First-principles data

RPBE-D3//r²SCAN+rVV10 run on hexafluoroacetylacetone (enol) adsorbed on amorphous Al2O3 with 7.2 OH per nm², molecular adsorption, coverage 0.90 nm⁻² (remark: not checked against measurements; one small patch, and a learned potential made the glass; the surface is metastable, as it has a lower form) finished: adsorption energy (negative if bound) = -1.04 eV
LDA on r²SCAN geometries run on hexagonal tantalum disilicide (TaSi₂) (P6₂22), shear displacement of 1/3[112̄0] across the (0001) slip plane, interlayer distance across the slip plane: 2.19 Å (remark: not checked against measurements) finished: unstable stacking fault energy (relaxed only along the normal) = 2183 mJ/m²
r2SCAN run on amorphous SiO2 between TaN(001) electrodes with 4.0 more O per nm², N atom (bonded to 6 Ta at 1.98 to 2.79 Å; 1.6 Å into the electrode from the electrode's outer plane) in a stack (remark: one small model of the interface) finished: Bader charge of N (ground state) = -1.70 e
r²SCAN+rVV10 run on clean tungsten (110) surface, reaction HfCl4 → HfCl3* + Cl* at a full inhibitor layer of butanoic acid (bound by nPrCOOH → C4H7O* + O* + ½ H2; 4.0 per nm²), less one molecule per cell,, supercell area of 1.48 nm² (remark: not checked against measurements; from a constrained structure, not a true saddle; the inhibitors move aside, over an unknown barrier) finished: transition-state energy (relative to the separated reactants) = -2.44 eV, shift of the transition-state energy by the inhibitor (inhibited less uninhibited surface, each at its best site) = 0.58 eV
RPBE//rev-vdW-DF2 run on elementary step RuF₂(ads) + H(ads) → RuF(ads) + HF(ads) on the Al-terminated (100) surface of RuAl (remark: only an estimate, as no saddle converged) finished: activation barrier from the separately adsorbed reactants = 1.45 eV
harmonic transition-state theory on RPBE//rev-vdW-DF2 run on bond scission of adsorbed CH₃CN that gives CH₂CN* and H* on copper (111) finished: log10 of the forward rate constant in s⁻¹ (200 °C) = -2.1, log10 of the forward rate constant in s⁻¹ (300 °C) = 0.4, log10 of the forward rate constant in s⁻¹ (400 °C) = 2.2, log10 of the backward rate constant in s⁻¹ (300 °C, per site at unit coverages) = 8.2, log10 of the reaction probability per collision from the gas (300 °C) = -15.7
HSE06 (partly with r²SCAN force constants) + T-matrix and Boltzmann transport run on zinc blende Ge₀.₅Si₀.₅ (F4̄3m), hafnium atom occupying a germanium lattice site, ordered structure, neutral charge state, off-center Hf (remark: the same calculation in r2SCAN missed its lab check; from a small supercell, whose images affect the defect strongly; the real, disordered material conducts heat much less well) finished: lattice thermal conductivity at 300 K (1e17 defects/cm³) = 130 W/(m K), lattice thermal conductivity at 300 K (1e18 defects/cm³) = 116 W/(m K), lattice thermal conductivity at 300 K (1e19 defects/cm³) = 73.8 W/(m K), lattice thermal conductivity at 300 K (1e20 defects/cm³) = 29.8 W/(m K)
r2SCAN run on polar o-Hf₀.₅Zr₀.₅O₂ with 6.25% of the cations replaced by Al and 1.56% of the O sites left vacant as compensation, coherently strained (001) film, -3% biaxial, disorder represented by one Hf₁₅Zr₁₅Al₂O₆₃ quasirandom cell, single ferroelectric domain, 1-axis long, 3-axis parallel to the fluorite-referenced polarization (remark: not checked against measurements) finished: elastic constant C44 = 75 GPa, elastic constant C55 = 79 GPa, elastic constant C66 = 128 GPa
PBEsol run on diamond cubic silicon, interstitial vanadium atom, q = +2, spin state 2S = 3 finished: distance from V to Si (the 4 nearest Si) = 2.45 Å, stretching force constant between V and Si (the 4 nearest Si) = 4.7 eV/Å², distance from V to Si (the 5th to 10th nearest Si) = 2.74 Å, stretching force constant between V and Si (the 5th to 10th nearest Si) = 2.0 eV/Å²
r²SCAN-D4//PBE0-D3(BJ) run on the gas-phase reaction BMe2(NH2) → BMe2 + NH2 (remark: not checked against measurements) finished: bond dissociation enthalpy at 298 K = 538.1 kJ/mol
HISS run on beta-gallia, gallium vacancy, Ga site with 4 O ligands, mean bond length 1.84 Å, net spin moment 2 μB when the charge is -1 and 1 μB when it is -2, metastable geometry at charge -2 (remark: one charge is never the lowest (negative U); the host also self-traps holes; such barriers missed their lab check, and real ones can be far lower) finished: Marcus capture barrier (hole capture at charge -2) = 0.38 eV
RPBE+D4 run on P substituting for Al at the coincidence interface of Al3Sc(111) with two sheets of graphene, interfacial area of 0.87 nm² per solute, 3:16 surface-cell matching, rotated 30°, strains of 1.8% and 1.8% applied to the graphene (remark: the same calculation in r2SCAN missed its lab check; an idealized interface, with no sites tried inside the graphene) finished: Rice-Wang change in the work of separation per solute atom (negative if embrittling) (solute on the Al3Sc fracture surface) = 0.00 eV